Compound; Symmetry; System; Functional; Remark; Result
rhombohedral ZrBrCl; R3m, No. 160; -; r²SCAN; -; harmonic mean of the directional hole effective masses 0.664 m₀
MgY2Se3; -; (001) film, about 9 Å thick (on the ordered crystal's own axes), with Sc for the outermost Y; HSE06; -; near-Fermi-level density of states (DOS, window half-width ≈ 0.2 eV) 0.463 states/eV per atom
MoSi2-type Au2Al; -; -; r²SCAN; -; "lattice parameter a 3.334 Å; c 8.840 Å"
monoclinic MgInAlO4; Cm, No. 8; neutral O_i defect, 28-atom cell; M05-2X; -; "calculated width of the largest electronic gap close to EF 7.763 eV; calculated E_LUMO − E_HOMO 7.763 eV"
monoclinic Ta2WV3C6; C2/m, No. 12; neutral Vac_Ta defect, 24-atom cell; HSEsol; -; near-Fermi-level density of states (DOS, window half-width ≈ 0.4 eV) 0.294 states/eV per atom
tetragonal BaAuZn2Ge; I4mm, No. 107; Cd_Au defect, 1 in 5; HSE06; -; substitutional energy 0.8 eV
monoclinic Fe4Pt3Ni; C2/m, No. 12; Co_Pt defect (next to 8 Fe, 2 Ni and 2 Pt), 8.33% Co; PBEsol; -; "lattice parameter a 8.231 Å; lattice parameter b 3.712 Å; c 7.405 Å; average of the 12 shortest interatomic distances from the doping site 2.561 Å; lattice volume change on a per-atom basis -1.240 %"
ZrTiFe4Zn40; F-43m; -; HSE06; -; "near-Fermi-level density of states (DOS, window half-width ≈ 0.4 eV) 0.256 states/eV per atom; enthalpy of mixing ΔH_mix from the Fd-3m end members ZrFe2Zn20 and TiFe2Zn20 -0.130 meV/atom"
orthorhombic LaBi2Sb2; Cmcm, No. 63; (001)-oriented surface, 9.5 Å film; PBEsol; -; "average distance from each atom to its closest neighbor 3.027 Å; slab thickness d between the centres of the outermost atoms 9.106 Å; minimum interatomic distance 2.940 Å"
hexagonal Hf2GaC; P63/mmc, No. 194; Zn_Ga defect, 1 in 8; r²SCAN; -; near-Fermi-level density of states (DOS, window half-width ≈ 0.4 eV) 0.327 states/eV per atom
Sc2Cu6Ge; C2/m; -; r²SCAN; -; enthalpy of formation -0.2 eV atom⁻¹
monoclinic K2PuCl6; C2/m, No. 12; (110)-oriented surface, 17.6 Å film; HSE06; -; calculated band gap 3.1 eV
tetragonal GeSe2; I-42d, No. 122; C_Ge defect, 1 in 10; optB88-vdW; doubtful: it includes the strain energy of another functional's geometry; substitutional energy 3.2 eV
tetragonal BaMgGa; P4/nmm, No. 129; Si_Ga defect, 1 in 8; LDA; -; near-Fermi-level density of states (DOS, window half-width ≈ 0.4 eV) 0.665 states/eV per atom
orthorhombic WSeTe; Pmmn, No. 59; nanosheet, 1 layer; r2SCAN-L; -; IP 4.9 eV
trigonal InAlAsSb; P3m1, No. 156; (11-20)-oriented surface, 10.8 Å film; LDA; -; electron affinity (EA) 4.2 eV